[GGA-PBEsol] tetragonal B₇N₄As₃ (No. 119): polycrystalline shear modulus in the Voigt-Reuss-Hill approximation = 181.2 GPa, Hill-averaged Young's modulus = 430.7 GPa, elastic stiffness c11 = 451.6 GPa, elastic stiffness c12 = 107.2 GPa, elastic stiffness c13 = 125.2 GPa, elastic stiffness c33 = 455.6 GPa
[GGA-PBEsol] rhombohedral hafnium titanium sulfide (HfTi₃S₈) (No. 166): polycrystalline shear modulus in the Voigt-Reuss-Hill approximation = 32.20 GPa, Hill-averaged Young's modulus = 79.87 GPa, ω_max(Γ) of the simulation cell = 371.5 cm-1, Poisson's ratio (Voigt–Reuss–Hill average) = 0.240, vL (polycrystal) = 4.778 km/s, S-wave velocity of the polycrystalline material = 2.794 km/s
[PET-OMat-S (machine-learned potential)] Ca2Fe4B4ON (Cmmm): polycrystalline shear modulus in the Voigt-Reuss-Hill approximation = 59.86 GPa, Hill-averaged Young's modulus = 144.1 GPa, Poisson's ratio (Voigt–Reuss–Hill average) = 0.204, vL (polycrystal) = 6.050 km/s, S-wave velocity of the polycrystalline material = 3.690 km/s, Debye temperature from elastic constants = 532.0 K
[PET-OMat-S (machine-learned potential)] orthorhombic GaAl₂PAs₂ (No. 71): polycrystalline shear modulus in the Voigt-Reuss-Hill approximation = 35.76 GPa, Hill-averaged Young's modulus = 93.37 GPa, Poisson's ratio (Voigt–Reuss–Hill average) = 0.305, vL (polycrystal) = 5.250 km/s, S-wave velocity of the polycrystalline material = 2.779 km/s, Debye temperature from elastic constants = 351.6 K